| Formula | System | Functional | Remark | Net Pt growth per cycle (200 °C) [atoms/nm²] | Net Si growth per cycle (200 °C) [atoms/nm²] |
|---|---|---|---|---|---|
| two-step thermal ALD of PtSi on the Si termination of PtSi(011) (axis convention b < a < c) with the Pt(PF<sub>3</sub>)<sub>4</sub> half-cycle followed by the Si<sub>3</sub>H<sub>8</sub> half-cycle | doses: 10 Pa for 2 s then 100 Pa for 10 s, with 5 s purges | a mean-field microkinetic model on optB88-vdW//rev-vdW-DF2 (worse than guessing on published processes) | this model missed its lab check; growth from the precursor alone may be false; its growth probably isn't truly self-limited; saturation is unsure, as dense layers rebuild the surface; self-limited growth | 1.1 | 1.1 |